{"formula": "ordered Hg0.5Zn0.5Te", "sg": "P-4m2, tetragonal", "xc": "derived from AMSET without the carriers' screening of phonons (r²SCAN's bands fitted to HSE06's, with spin-orbit coupling), and from the phonons' Boltzmann equation (r²SCAN)", "peak figure of merit with holes at 900 K for the lattice scaled from 300 K": 1.36}